Calculated properties

Q: What does r2SCAN+rVV10 give for Rb2PbCl4 (No. 55)?
A: The mean energy of the filled chlorine 3p states measured from the valence band edge is -1.66 eV.

Task: estimate the r2SCAN+rVV10 result for Li2BaGeTeSe3 (No. 8).
Answer: mean energy of the filled tellurium 5s states measured from the valence band edge -10.22 eV, occupation n_5p per Te atom 4.8, mean energy of the filled tellurium 5p states measured from the valence band edge -1.59 eV, occupation n_4p per Se atom 4.9 and mean energy of the filled selenium 4p states measured from the valence band edge -2.02 eV

Q: What does r2SCAN+rVV10 give for Cs3US4 (No. 65)?
A: The mean energy of the filled sulfur 3p states measured from the valence band edge is -1.56 eV.

Q: What does r2SCAN give for La4FeSb2S10 (No. 57)?
A: The mean energy of the filled antimony 5s states measured from the valence band edge is -9.34 eV, the occupation n_5p per Sb atom is 2.4, the occupation n_3p per S atom is 4.7 and the mean energy of the filled sulfur 3p states measured from the valence band edge is -3.42 eV.

Q: What does r2SCAN+rVV10 give for TlRuCl6 (No. 15)?
A: The mean energy of the filled chlorine 3p states measured from the valence band edge is -2.55 eV.

Q: What does r2SCAN+rVV10 give for RbBaPS4 (No. 62)?
A: The mean energy of the filled sulfur 3p states measured from the valence band edge is -2.09 eV.

Task: estimate the r2SCAN+rVV10 result for K2Pb3I8 (No. 12).
Answer: mean energy of the filled iodine 5p states measured from the valence band edge -1.25 eV

Q: What does r2SCAN+rVV10 give for Ba3Sb2Se7 (No. 15)?
A: The mean energy of the filled selenium 4p states measured from the valence band edge is -1.71 eV.

Task: estimate the r2SCAN+U result for RbCa2PuCl8 (No. 10).
Answer: mean energy of the filled chlorine 3p states measured from the valence band edge -2.54 eV

Q: What does r2SCAN+rVV10 give for RbPtPaTe3 (No. 63)?
A: The mean energy of the filled protactinium 5f states measured from the valence band edge is -1.37 eV, the occupation n_5s per Te atom is 1.7, the mean energy of the filled tellurium 5s states measured from the valence band edge is -11.47 eV, the occupation n_5p per Te atom is 4.3 and the mean energy of the filled tellurium 5p states measured from the valence band edge is -3.11 eV.

Task: estimate the r2SCAN+rVV10 result for Rb3Tl3BaI8 (No. 166).
Answer: mean energy of the filled barium 5p states measured from the valence band edge -12.16 eV, occupation n_5p per I atom 5.6 and mean energy of the filled iodine 5p states measured from the valence band edge -1.06 eV

Q: What does r2SCAN+rVV10 give for CsHg2AlS4 (No. 23)?
A: The mean energy of the filled sulfur 3p states measured from the valence band edge is -1.60 eV.

Task: estimate the r2SCAN+U result for Cs3U2SCl10 (No. 139).
Answer: mean energy of the filled sulfur 3p states measured from the valence band edge -1.64 eV, occupation n_3p per Cl atom 5.4 and mean energy of the filled chlorine 3p states measured from the valence band edge -2.98 eV

Q: What does r2SCAN+rVV10 give for Bi2SeCl2 (No. 12)?
A: The mean energy of the filled chlorine 3p states measured from the valence band edge is -3.43 eV.

Task: estimate the r2SCAN+rVV10 result for RbSmTe2 (No. 166).
Answer: mean energy of the filled tellurium 5p states measured from the valence band edge -1.58 eV

Task: estimate the r2SCAN+rVV10 result for RbCu2TaSe4 (No. 40).
Answer: mean energy of the filled selenium 4p states measured from the valence band edge -2.94 eV